## PdCu in P4/mmm, No. 123, in the AuCu lattice
HISS+SOC results
lowest ω_opt(Γ) (< 0 if imaginary): 133.1 cm^-1